* distorted cubic TaN(100) without adsorbates, surface Ta atom (bonded to 5 N, and to N of the adsorbate; 0.6 Å below the adsorbate-free surface's top heavy atom; one of 2 alike) beside intact adsorbed SiH(NMe2)3, θ = 0.65 nm⁻²: RPBE ΔSCF on r²SCAN+rVV10 geometries (remark: its lab check passed, but had no case like this; the thin slab distorts; the surface is metastable, as it has a lower form; the slab is probably too thin, so it may be 0.4 eV off) Ta 4f7/2 BE shift from the substrate signal -0.26 eV
* Si(100)-(2×1), with one Cl on each dimer atom, Ta atom (in F5Ta; bonded to 5 F, and to Cl of the surface) of reacted TaF5 (turned into ClF5Ta (with Cl from the slab, on Si)), coverage 0.85 per nm²: HSE06 ΔSCF on r²SCAN+rVV10 geometries (remark: not checked against measurements; other products may be lower; less sure, as electrons probably drifted into a level that the hole pulls down; less sure for a transition metal in a compound) tantalum 4f7/2 core-electron binding energy shift (ΔCEBE) from Ta bonded to 5 F in gaseous TaF5 -2.52 eV